Simulation summary

With r²SCAN, we obtain for Ti2MgC (R-3m) (+5.4% shear strain between [11-20] and [0001]) a mean NN distance of 2.342 Å, a minimum distance from Mg to its nearest neighbors of 3.049 Å and a distance from magnesium to the furthest atom in its first coordination sphere of 3.240 Å.
With r²SCAN, we obtain for Ga6NAs5 (P3m1) (on the lattice of Ga6NP5) a mean NN distance of 2.253 Å and an average As-site bond length (4 nearest neighbors) of 2.338 Å.
Calculations on ordered Hf0.5Ti0.5S1.5Se0.5 (Cm) (+5.4% shear strain between [001] and [010]) with HSE06+D3 yield a mean NN distance of 2.447 Å, a minimum distance from Ti to its nearest neighbors of 2.415 Å and a distance from titanium to the furthest atom in its first coordination sphere of 2.628 Å.
Calculations on VZrTiS6 (P3m1) (on the lattice of HfZrVS6) with rev-vdW-DF2 yield a mean NN distance of 2.475 Å and an average Ti-site bond length (6 nearest neighbors) of 2.455 Å.
Calculations on AuLaO3 (Ama2) (on the lattice of LaCuO3) with GGA-PBEsol yield a mean NN distance of 2.036 Å and an average Au-site bond length (4 nearest neighbors) of 1.965 Å.
Calculations on Ir7Sb (Fm-3m) (on the lattice of Pt7Sb) with r²SCAN yield a mean NN distance of 2.825 Å and an average Ir-site bond length (12 nearest neighbors) of 2.825 Å.
Calculations on Ga2Ru3Nb3 (R3m) (on the lattice of V3Ru3Ga2) with r²SCAN yield a mean NN distance of 2.553 Å and a mean distance between the Nb site and its first-shell neighbors of 2.671 Å.
Calculations on C16H8Br8GaS4Se8 (C2/c) (+1% uniaxial strain along [001], other dimensions held) with r2SCAN+D3(BJ) yield a mean NN distance of 1.566 Å, a minimum distance from C to its nearest neighbors of 1.089 Å and a distance from carbon to the furthest atom in its first coordination sphere of 1.358 Å.
Calculations on Cu7Au3 (C2/m) (+2.4% uniaxial strain along [100], other dimensions held) with r²SCAN yield a mean NN distance of 2.634 Å, a minimum distance from Au to its nearest neighbors of 2.607 Å and a distance from gold to the furthest atom in its first coordination sphere of 2.839 Å.
Calculations on CdAl4Sb4Se (R3m) (+2.4% uniaxial strain along [11-20], other dimensions held) with HSE06 yield a mean NN distance of 2.633 Å, a minimum distance from Al to its nearest neighbors of 2.420 Å and a distance from aluminum to the furthest atom in its first coordination sphere of 2.700 Å.
Calculations on Mo6AlNb (P4/mmm) (+4.5% biaxial strain in the (001) plane, other dimensions held) with r²SCAN yield a mean NN distance of 2.812 Å, a minimum distance from Al to its nearest neighbors of 2.841 Å and a distance from aluminum to the furthest atom in its first coordination sphere of 2.841 Å.
Calculations on Hf3Mo4N7 (C2/m) (on the lattice of Hf3V4N7) with r²SCAN yield a mean NN distance of 2.116 Å and an average Mo-site bond length (6 nearest neighbors) of 2.190 Å.
With r²SCAN, we obtain for NiCo2S4 (Fd-3m) (-3% biaxial strain in the (001) plane, other dimensions held) a mean NN distance of 2.131 Å, a minimum distance from Ni to its nearest neighbors of 2.104 Å and a distance from nickel to the furthest atom in its first coordination sphere of 2.104 Å.
With GGA-PBEsol, we obtain for SnMnCl6 (P312) (on the lattice of MgSnCl6) a mean NN distance of 2.475 Å and an average Mn-site bond length (6 nearest neighbors) of 2.494 Å.
Calculations on Au4V (I4/m) (spins up-up-down) with GGA-PBEsol yield a mean NN distance of 2.795 Å.
With r²SCAN, we obtain for Zn11Ca2Ba (Immm) (+2.25% shear strain between [001] and [100]) a mean NN distance of 2.704 Å, a minimum distance from Zn to its nearest neighbors of 2.563 Å and a distance from zinc to the furthest atom in its first coordination sphere of 3.139 Å.
Calculations on hexagonal CrSi2 (+2% uniaxial strain along [11-20], other dimensions held) with HSE06 yield a mean NN distance of 2.441 Å, a minimum distance from Si to its nearest neighbors of 2.435 Å and a distance from silicon to the furthest atom in its first coordination sphere of 2.556 Å.
With r²SCAN, we obtain for FeGe2 (I4/mcm) (+3% uniaxial strain along [100], other dimensions held) a mean NN distance of 2.531 Å, a minimum distance from Fe to its nearest neighbors of 2.454 Å and a distance from iron to the furthest atom in its first coordination sphere of 2.600 Å.
Calculations on MnSe (P63/mmc) (spins up-up-down-down) with GGA-PBEsol yield a mean NN distance of 2.589 Å.
With r²SCAN, we obtain for AlSe (Fm-3m) (on the lattice of InSe) a mean NN distance of 2.931 Å and an average Al-site bond length (6 nearest neighbors) of 2.931 Å.
Calculations on BiLiBa (P63/mmc) (+1.8% shear strain between [0001] and [1-100]) with HSE06 yield a mean NN distance of 3.142 Å, a minimum distance from Li to its nearest neighbors of 2.883 Å and a distance from lithium to the furthest atom in its first coordination sphere of 2.884 Å.
With HSE06, we obtain for Rh3Li2NaS6 (R-3) (+1.6% uniaxial strain along [0001], other dimensions held) a mean NN distance of 2.465 Å, a minimum distance from S to its nearest neighbors of 2.371 Å and a distance from sulfur to the furthest atom in its first coordination sphere of 2.778 Å.
With r²SCAN, we obtain for Ga2AuAgLa (P4/nmm) (on the lattice of LaRhAuGa2) a mean NN distance of 2.686 Å and an average Ag-site bond length (5 nearest neighbors) of 2.544 Å.
Calculations on CuHfSiAs (P4/nmm) (+0.75% shear strain between [001] and [100]) with r²SCAN yield a mean NN distance of 2.572 Å, a minimum distance from Cu to its nearest neighbors of 2.498 Å and a distance from copper to the furthest atom in its first coordination sphere of 2.567 Å.